- H at an interstitial site near the interface between the WS2 monolayer and its amorphous HfO2 overlayer, 0.4 Å into the monolayer WS2 from interface 2, bonded to 1 O at charge +1, bonded to 1 Hf at charge -1: r²SCAN+rVV10 (remark: one site in one model; one charge is only metastable; the same calculation in HSE06 missed its lab check) CTL (+1/0) referenced to the VBM of single-layer WS2 3.74 eV, CTL (+1/-1) referenced to the VBM of single-layer WS2 2.18 eV